Calculated properties

Formula  Case  Method  Distortion energy of the surface on adsorption [eV]  Adsorbate preparation energy [eV]  Interaction term of the adsorption energy, with adsorbate and surface in their deformed geometries [eV]  ΔE$_c$,nl on adsorption (nonlocal dispersion term) [eV]
SiH2(NHtBu)2 adsorbed on fluorinated α-Al2O3(0001), with 15.3 bridging F per nm²  undissociated, 0.73 molecules/nm²  r2SCAN+rVV10  0.00  0.02  -0.56  -0.46